HF adsorbed on the Mo(321) surface precovered with 7.2 × 10^14 F atoms/cm², surface cell area 1.11 nm² by rev-vdW-DF2 (remark: an adsorbed state may be short-lived) → d(F_ads–Mo_surf), shortest 2.47 Å, internal F-H bond length of the adsorbate 0.96 Å